DFT results

LAK on r2SCAN geometries run on amorphous In-Ga oxide (In:Ga = 1:1), Ga atom (bonded to 4 O; 2.42 Å from the defect) at an O vacancy holding two H (charge +2; as one H on metal and a hydroxyl; the missing O was bonded to 1 In and 2 Ga; nearest metals Ga at 1.8 Å, Ga at 1.9 Å, In at 2.4 Å, Ga at 3.4 Å and In at 3.8 Å) (remark: such values missed their lab check; a learned potential made the glass) finished: ⁷¹Ga quadrupole coupling constant (C_Q) = -24.1 MHz
LAK on r2SCAN geometries run on In-Ga-Zn oxide (amorphous, 1:1:4 metal atomic ratio), Ga atom (bonded to 4 O; 2.56 Å from the defect) at an O vacancy holding one H (charge +1; as H on metal; the missing O was bonded to 1 In, 1 Ga and 1 Zn; nearest metals In at 1.8 Å, Zn at 2.5 Å, Ga at 2.6 Å, In at 3.2 Å and Zn at 3.4 Å) (remark: such values missed their lab check; a learned potential made the glass) finished: ⁷¹Ga quadrupole coupling constant (C_Q) = -22.3 MHz
r²SCAN run on In-Ga-Zn oxide (amorphous, 4:2:3 metal atomic ratio), Ga atom (bonded to 4 O; 3.58 Å from the defect) at interstitial H (charge -1; as H on metal; nearest metals In at 1.9 Å, In at 2.1 Å, In at 3.0 Å, Zn at 3.3 Å and Ga at 3.6 Å) (remark: such values missed their lab check; a learned potential made the glass; usually not the lowest form at this charge) finished: ⁷¹Ga quadrupole coupling constant (C_Q) = 22.5 MHz, η (EFG) = 0.44
LAK on r2SCAN geometries run on underdense amorphous InGaZnO4 of density 4.75 g/cm³, Ga atom (bonded to 4 O; 3.10 Å from the defect) at interstitial H (charge +1; as a hydroxyl; nearest metals Ga at 2.2 Å, Zn at 2.3 Å, Zn at 2.4 Å, In at 3.1 Å and Ga at 3.1 Å) (remark: such values missed their lab check; a learned potential made the glass; includes a lasting rearrangement of the glass; the sign means little, as η is near 1) finished: ⁷¹Ga quadrupole coupling constant (C_Q) = 14.6 MHz